Simulation summary

Calculations on WNi₂Ru (P4/mmm) with r²SCAN yield a wavelength (dip in reflectance) of 420 nm and a reflectance (dip in reflectance) of 60 %.
Calculations on Sc₂PtAl₈ (P4/mmm) with r²SCAN yield a wavelength (dip in reflectance) of 700 nm and a reflectance (dip in reflectance) of 53 %.
With r²SCAN, we obtain for Ta2GaC MAX phase (P63/mmc) a wavelength (dip in reflectance) of 490 nm and a reflectance (dip in reflectance) of 45 %.
Calculations on CaPd₂GaGe (P4/nmm) with r²SCAN yield a wavelength (dip in reflectance) of 390 nm and a reflectance (dip in reflectance) of 32 %.
With r²SCAN, we obtain for Co8Ga (I4/mmm) a wavelength (dip in reflectance) of 420 nm and a reflectance (dip in reflectance) of 52 %.
With r²SCAN, we obtain for Pt₂NbGa (P6₃/mmc) a wavelength (dip in reflectance) of 410 nm and a reflectance (dip in reflectance) of 48 %.
Calculations on MgIr₄B₃ (Pmmm) with r²SCAN yield a wavelength (dip in reflectance) of 550 nm and a reflectance (dip in reflectance) of 39 %.
Calculations on BaCa₂Ga₄ (Immm) with r²SCAN yield a wavelength (dip in reflectance) of 500 nm and a reflectance (dip in reflectance) of 40 %.